* oxygen vacancy (V_O) in amorphous indium zinc oxide with In:Zn = 1:3: r2SCAN + transition-state theory (remark: a learned potential made the glass; not checked against measurements) standard deviation across samples of the Arrhenius activation energy of defect diffusion, charge state +2, 100 to 400 °C 0.18 eV
* interstitial H in amorphous In2O3 (in cells of 150 atoms): HSE06 (relaxed in HSE06) + transition-state theory with r2SCAN prefactors (remark: a learned potential made the glass; the activation energy is too high, to judge by measurements on In-Ga-Zn oxides) standard deviation across samples of the Arrhenius activation energy of defect diffusion, charge state +1, 100 to 400 °C 0.14 eV
* interstitial H in amorphous In-Sn-Zn oxide (In:Sn:Zn = 4:1:1): DD-PBE0 + transition-state theory with r2SCAN prefactors (remark: a learned potential made the glass; the activation energy is too high, to judge by measurements on In-Ga-Zn oxides) standard deviation across samples of the Arrhenius activation energy of defect diffusion, charge state +1, 100 to 400 °C 0.10 eV
* oxygen vacancy (V_O) in amorphous gallium zinc oxide with Ga:Zn = 5:1: HISS + transition-state theory with r2SCAN prefactors (remark: a learned potential made the glass; not checked against measurements) standard deviation across samples of the Arrhenius activation energy of defect diffusion, charge state +2, 100 to 400 °C 0.25 eV